Computed values

| formula | symmetry | case | functional | remark | transverse orbital magnetoresistance Δρ/ρ (averaged over three axes, with field times mean free path at 100 T nm) [%] | transverse orbital magnetoresistance Δρ/ρ (averaged over three axes, with field times mean free path at 1000 T nm) [%] | longitudinal orbital magnetoresistance Δρ/ρ (averaged over three axes, with field times mean free path at 100 T nm) [%] | longitudinal orbital magnetoresistance Δρ/ρ (averaged over three axes, with field times mean free path at 1000 T nm) [%] |
|---|---|---|---|---|---|---|---|---|
| Chevrel-phase Mo$_3$S$_4$ | - | r2SCAN-relaxed structure | r²SCAN + Boltzmann transport with a constant mean free path | not checked against measurements | 2.0 | 55 | 1.0 | 24 |
| NiAs2 | Pbca | r2SCAN structure, axes a < b < c | PBEsol + Boltzmann transport with a constant mean free path | not checked against measurements | 3.4 | 100 | 1.1 | 16 |
| tetragonal CaPb | No. 123 | r2SCAN-relaxed structure | r²SCAN + spin-orbit coupling + Boltzmann transport with a constant mean free path | not checked against measurements; the lattice has imaginary phonons at 295 K in one or more functionals | 0.64 | 21 | 0.22 | 8.7 |
| tetragonal LaRu$_2$Ge$_2$ | No. 139 | r2SCAN-relaxed structure | r²SCAN + spin-orbit coupling + Boltzmann transport with a constant mean free path | not checked against measurements | 0.45 | 18 | 0.096 | 2.4 |
| rhombohedral LaMo$_6$S$_8$ | No. 148 | r2SCAN-relaxed structure | LAK + Boltzmann transport with a constant mean free path | not checked against measurements | 1.3 | 34 | 0.55 | 18 |
| Lu3NiGa5 | P-62m | r2SCAN structure | LAK + Boltzmann transport with a constant mean free path | not checked against measurements | 2.5 | 69 | 0.99 | 18 |
| orthorhombic Zr$_5$Pd$_9$P$_7$ | No. 38 | relaxed using the r2SCAN functional, a the shortest axis and b the longest | HSE06 + Boltzmann transport with a constant mean free path | not checked against measurements | 2.6 | 70 | 1.1 | 21 |
| B19 WIr | - | DFT-r2SCAN optimised structure, b$_0$ < a$_0$ < c$_0$ | PBEsol + Boltzmann transport with a constant mean free path | not checked against measurements | 0.87 | 22 | 0.27 | 5.5 |
| orthorhombic LuTe$_3$ | No. 63 | relaxed using the r2SCAN functional, a the shortest axis and b the longest | PBEsol + Boltzmann transport with a constant mean free path | not checked against measurements; without dispersion, so weakly bound layers or chains may lie too far apart | 1.4 | 76 | 0.88 | 17 |
| tetragonal Pt$_8$In$_2$As | No. 123 | r2SCAN-relaxed structure | LAK + Boltzmann transport with a constant mean free path | not checked against measurements | 3.3 | 71 | 1.5 | 20 |
| monoclinic AgMo$_6$Te$_6$ | No. 12 | r²SCAN geometry, b < c < a setting | PBEsol + Boltzmann transport with a constant mean free path | not checked against measurements; without dispersion, so weakly bound layers or chains may lie too far apart | 0.57 | 27 | 0.34 | 13 |
| A15 V$_3$As | No. 223 | r2SCAN-relaxed structure | LAK + Boltzmann transport with a constant mean free path | not checked against measurements | 5.0 | 100 | 1.5 | 18 |
| B1 LaSb | - | r2SCAN-relaxed structure | HSE06 + Boltzmann transport with a constant mean free path | not checked against measurements; without dispersion, so weakly bound layers or chains may lie too far apart; its Fermi surface is small, so slight doping could change this greatly | 5.9 | 220 | 0.59 | 3.0 |
| Hf$_2$InC MAX phase | - | r2SCAN-relaxed structure | HSE06 + Boltzmann transport with a constant mean free path | not checked against measurements | 1.3 | 48 | 0.25 | 4.8 |
| tetragonal Y$_2$Ni$_2$In | No. 127 | r2SCAN-relaxed structure | PBEsol + Boltzmann transport with a constant mean free path | not checked against measurements | 3.0 | 65 | 1.1 | 15 |
| tetragonal SrCu$_2$Si$_2$ | No. 139 | r2SCAN-relaxed structure | HSE06 + Boltzmann transport with a constant mean free path | not checked against measurements | 0.46 | 19 | 0.18 | 8.4 |